DFT results

We ran r2SCAN (our DFT code, four layers) on O-covered Ni(111) under a strain of +4% and found that its adsorption energy ΔE_O at θ = 1/4 ML is -2.79 eV and its ΔΦ at 1/4 ML is 0.85 eV.
We ran DFT (r2SCAN) on a (11-24) grain boundary in Ru and found that its grain boundary formation energy is 1.94 J m⁻², its excess volume ΔV/A is 0.342 Å and its area-specific resistance is 0.7828 fΩ m².
We ran PET-MAD (a learned potential) on Si migration along O-Si⁴⁺-O at the Si(111)/SiO2 interface (model A, around site 4, Si-O-Si angles 124° and 127°) and found that its formation energy with respect to the atom in crystalline silicon is 4.03 eV and its reaction energy of the hop is 0.667 eV.
We ran PET-MAD (a learned potential) on Ru (10-13) GB structure 2 with S_i at site 1 and found that its GB segregation energy E_seg per defect is 0.182 eV, its grain boundary formation energy is 1.05 J m⁻² and its excess volume ΔV/A is 0.652 Å.
When In for Si in plane 2 (site 2, with 1 Ti and 4 Si as neighbours) at a contact of amorphous Ti0.50Si0.50 on Si, sample 3 is calculated with a tunnelling model on r2SCAN (VASP, relaxed, spin orbit: False), the base-10 logarithm of the contact resistivity in Ω·cm² is -8.66.
When a Σ13(320) boundary in copper with carbon occupying interstice 1 and sulfur replacing the host atom at the loose site is calculated with LDA (Quantum ESPRESSO, on a learned potential's structure), the GB segregation energy E_seg per defect is -0.576 eV and the grain boundary formation energy is 0.107 J m⁻².
When Si0.5Ge0.5 contacted by an amorphous Ti0.50(Si,Ge)0.50 film incorporating carbon on silicon site 6 (adjacent to 4 Ti, 1 Ge and 1 Si, sample 12) is calculated with HSE06 with spin–orbit coupling, the impurity segregation energy from the bulk is -0.703 eV and the electron injection barrier shift is -0.0659 eV.
We ran HSE06 (CP2K, on relaxed structures) on the As jump along Si(0)-Si(II)-O in model B of the Si(001)–SiO2 interface strained by -1.2% (entry no. 21, Si-Si distance 2.35 Å, Si-O-Si angle 142°) and found that its reaction energy of the hop is 1.40 eV and its migration barrier is 2.71 eV.
We ran DFT (r2SCAN) on Ga_i in the a-Ti0.50Ge0.50 layer of a contact to Ge (site 2, coordination 1 Ti + 5 Ge, sample 1) and found that its volume expansion caused by the dopant is 10.4 Å³, its residual energy E_res after removing the dopant is 0.00064 eV and its absolute value of the volume change that persists after the dopant is removed is 0.022 Å³.
We ran PET-MAD (a learned potential) on a 2-fold supercell of the Σ5(310) GB in W containing C at interstitial position 1 and found that its GB segregation energy E_seg per defect is -2.97 eV and its excess volume ΔV/A is 0.388 Å.
When a Σ17(334) grain boundary in Mo with a vacancy at the tight site is calculated with DFT (r2SCAN), the excess volume ΔV/A is 0.218 Å and the area-specific resistance is 0.7243 fΩ m².
When the insertion Ga(SiH3) + H3Si–SiH3 → H3Si–Ga(SiH3)–SiH3 is calculated with CCSD(T) (PySCF, jul-cc-pV(D+d)Z), the E(TS) − E(separated reactants) for insertion is 80.18 kJ/mol and the singlet–triplet separation of the inserting reagent is 150.44 kJ/mol.
When Se_Ge at the a-Ti0.33(Si,Ge)0.67/Si0.5Ge0.5 interface (layer 1, site 3, neighbors: 1 Ti + 2 Ge + 1 Si, sample 2) is calculated with a tunnelling model on r2SCAN (our DFT code, unrelaxed, k points: 4), the base-10 logarithm of the contact resistivity in Ω·cm² is -9.29.
When the Al dopant occupying Si site 2 in layer 2 of an amorphous Ti0.50(Si,Ge)0.50 contact to Si0.5Ge0.5 (2 Ge and 2 Si nearest neighbors, sample 3) is calculated with DFT (r2SCAN), the volume expansion caused by the dopant is -4.57 Å³, the residual energy E_res after removing the dopant is 0.0018 eV and the absolute value of the volume change that persists after the dopant is removed is 0.69 Å³.
We ran PET-MAD (a learned potential) on adsorbed oxygen on a single-layer Li skin on Mg(0001) and found that its adsorption energy ΔE_O at θ = 1/4 ML is -5.69 eV, its incremental adsorption energy of O from 1/4 to 1/2 ML coverage is -6.13 eV, its incremental adsorption energy of O from 1/2 to 1 ML coverage is -6.53 eV and its perpendicular O vibrational frequency at 1/4 ML is 251 cm⁻¹.
When oxygen on Pt(111) at +2.4% strain is calculated with PET-MAD (a learned potential), the adsorption energy ΔE_O at θ = 1/4 ML is -2.29 eV, the incremental adsorption energy of O from 1/4 to 1/2 ML coverage is -1.69 eV, the incremental adsorption energy of O from 1/2 to 1 ML coverage is -0.699 eV and the perpendicular O vibrational frequency at 1/4 ML is 426 cm⁻¹.
We ran r2SCAN (our DFT code, on a learned potential's structure) on a Σ17(410) grain boundary in Cu with a vacancy at the tight site and found that its area-specific resistance is 0.145 fΩ m².
We ran PET-MAD (a learned potential) on an O adlayer on a monolayer Ru film atop Cd on Ag(111) under an imposed strain of -2% and found that its adsorption energy ΔE_O at θ = 1/4 ML is -4.70 eV, its incremental adsorption energy of O from 1/4 to 1/2 ML coverage is -4.06 eV, its incremental adsorption energy of O from 1/2 to 1 ML coverage is -3.44 eV and its perpendicular O vibrational frequency at 1/4 ML is 446 cm⁻¹.
We ran PET-MAD (a learned potential) on O adsorbed on monolayer Ir on Pd(111) under -3% strain and found that its adsorption energy ΔE_O at θ = 1/4 ML is -3.50 eV, its incremental adsorption energy of O from 1/4 to 1/2 ML coverage is -2.72 eV, its incremental adsorption energy of O from 1/2 to 1 ML coverage is -0.95 eV and its perpendicular O vibrational frequency at 1/4 ML is 553 cm⁻¹.
We ran PET-MAD (a learned potential) on a 2-fold supercell of the Σ5(210) GB in Rh containing P at interstitial position 1 and found that its GB segregation energy E_seg per defect is -2.10 eV, its grain boundary formation energy is 0.328 J m⁻² and its excess volume ΔV/A is 0.616 Å.
When B hopping along Si³⁺-O-Si⁴⁺ at a thick rough Si(001)/SiO2 interface, model C (across 12: Si-O-Si 135°) at -4.0% strain with charge +1 is calculated with PET-MAD (a learned potential), the reaction energy of the hop is -1.09 eV and the migration barrier is 1.50 eV.
We ran PET-MAD (a learned potential) on the Rh Σ5(210) GB with Si_i (site 1) + P_Rh (tight site) and found that its GB segregation energy E_seg per defect is -1.40 eV, its grain boundary formation energy is -1.39 J m⁻² and its excess volume ΔV/A is 1.88 Å.
When Si hopping along S(for O)-Sn(for Si⁴⁺)-O at a rough Si(001)/SiO2 interface (around 13: Si-O-Si 132° and 121°) is calculated with PET-MAD (a learned potential), the formation energy with respect to the atom in crystalline silicon is 2.18 eV and the reaction energy of the hop is -0.0992 eV.
When the Sb-on-Si defect in atomic layer 4 (site 2, next to 4 Si atoms) of the Si/amorphous Pt0.50Si0.50 junction, sample 1 is calculated with DFT (r2SCAN), the volume expansion caused by the dopant is 7.86 Å³, the residual energy E_res after removing the dopant is -9e-05 eV and the absolute value of the volume change that persists after the dopant is removed is 0.46 Å³.